Calculated properties

F5HK6 (#12)
functional: r2SCAN+SOC
valence spin splitting: 0.00 meV
valence spin splitting coefficient α: 0.00 eV Å
conduction spin splitting: 0.00 meV
conduction spin splitting coefficient α: 0.00 eV Å

CoRu4Zr5 (#123)
functional: DFT (r2SCAN)
states at the Fermi level: 0.35 per eV per atom